Within r²SCAN, an In atom (bonded to 5 O; to 6 O without the defect; 3.81 Å from the defect) at interstitial H (charge -1; as H on metal; nearest metals Ga at 1.6 Å, Zn at 2.4 Å, Zn at 2.4 Å, Zn at 2.8 Å and In at 3.0 Å) in InGaZnO4 (amorphous, low density, 5.24 g/cm³) (remark: not checked against measurements; a learned potential made the glass; usually not the lowest form at this charge; without the cell's charged background, about 0.2 eV higher per unit of positive charge; with the core hole its sign may differ) is found to have an initial-state In 1s binding-energy shift (relative to its element's mean in the defect-free film) of 0.25 eV and an initial-state In 1s binding-energy shift (relative to the same atom without the defect) of -0.24 eV.